Simulation summary

monoclinic Cu2GeSb2S6 (Cm), (010) surface plane by r²SCAN+rVV10 → E_surf 0.41 J m-2
hexagonal YVO3 (P6_3mc) by r²SCAN+U → compression modulus 172 GPa
monoclinic Cu5Se3 (P2_1) by r²SCAN+rVV10 (remark: the magnetic order is undecided) → site magnetic moment (max.) 0.11 Bohr magnetons, magnetisation μ_0M 0.05 T, magnitude of the spin polarisation P at the Fermi energy 14 %, energy gain of the FM state over the most stable alternative spin configuration 1 meV per magnetic atom
monoclinic Mg3GaN3 (C2/m) by r²SCAN → compression modulus 134 GPa
Au7Sn2C (P42/mmc) by r²SCAN → ΔE_f 0.25 eV/atom
orthorhombic Mg2Zn2SiN4 (Pbca) by r²SCAN → ρ_calc 4.14 g/cm^3, energy relative to competing phases 50 meV atom⁻¹, atomization energy per atom 4.11 eV/atom
triclinic Ni3Pt2O7 (P-1) by r²SCAN → magnetization M 0.00 μB/atom
tetragonal Mn2FeOs (P4/mmm) by r²SCAN → ΔE_f 0.01 eV/atom
monoclinic Cr2WO5 (C2/c) by r²SCAN+U → shear modulus of elasticity 95 GPa, elastic modulus 246 GPa
tetragonal Rb3Cd4P2F5 (I4/mmm) by r²SCAN → ΔE_f -1.79 eV/atom
orthorhombic V2SiO4 (Pnma) by PBEsol+DMFT at 600 K → fractional character of one magnetic ion type at the poorer band-gap edge from DMFT 0.00 %
scheelite-type calcium molybdenum oxide, (112) surface plane by r²SCAN → E_surf 0.63 J m-2
rhombohedral Fe2W2O9 (R-3c) by r²SCAN → ρ_calc 7.35 g/cm^3, energy relative to competing phases 71 meV atom⁻¹, atomization energy per atom 5.91 eV/atom
monoclinic Cu2NiTeO5 (C2/m) by r²SCAN+U → volume 12.8 Å³/atom
orthorhombic Sr2Th4H13 (Pmm2), (012) surface plane by r²SCAN → E_surf 0.98 J m-2
triclinic Tl4Sb4TeS7 (P1) by vdW-DF-cx → ΔE_f -0.30 eV/atom